compound, case, theory, remark, result
CH3-terminated amorphous SiO2 (4.1 Si-CH3 nm⁻²), "surface Si atom (bonded to 2 O and C, and to Cl of the adsorbate; 1.9 Å below the adsorbate-free surface's top heavy atom) beside reacted atomic Cl (bonded to the surface, from which CH3 came loose), adsorbate coverage of 0.69 per nm²", HSE06 ΔSCF on r²SCAN+rVV10 geometries, "its lab check passed, but had no case like this; one small patch, and a learned potential made the glass; other products may be lower", "Si 2p3/2 core ionization energy (relative to the vacuum level of the surface with no adsorbate, calibrated using one experimental peak) 107.59 eV; Si 2p3/2 CLS relative to the substrate component -0.52 eV"
single Al adatom on uncoated NiAl(110), -, rev-vdW-DF2, the same calculation in r2SCAN+rVV10 missed its lab check on barriers, "ΔE_hop, easy direction 0.249 eV; hopping barrier in the direction with the second-lowest diffusion barrier 0.566 eV"
pair of neutral Be and Ga atoms in vacuum, "lowest electronic state found, relative to the separated-atom limit", scalar-relativistic ωB97M-V, not checked against measurements, interaction energy at a separation of 0.35 Å 709.9 eV; interaction energy at a separation of 0.4 Å 515.7 eV; interaction energy at a separation of 0.45 Å 383.4 eV; interaction energy at a separation of 0.5 Å 287.3 eV; interaction energy at a separation of 0.6 Å 163.2 eV; interaction energy at a separation of 0.7 Å 96.28 eV
the reaction cyclo[C(CH3)N(CH3)SiHN(CH3)]* → cyclo[C(CH3)N(CH3)SiN(CH3)]* + H* on Co(0001), -, r²SCAN+rVV10//rev-vdW-DF2, not checked against measurements, "reaction energy E_rxn, non-interacting separate adsorbates -0.28 eV"